cubic elemental silicon (Fd3̄m), silicon vacancy at the 90° Shockley partial dislocation core, Burgers vector 1/6⟨112⟩, line along ⟨110⟩, glide plane (111), core structure: glide set, with the single-period reconstruction, one defect per 15.4 Å of line; dielectric-dependent r²SCAN hybrid on r²SCAN geometries (remark: the same calculation in r2SCAN missed its lab check); binding energy to the dislocation (positive if they attract, charge 0) 2.70 eV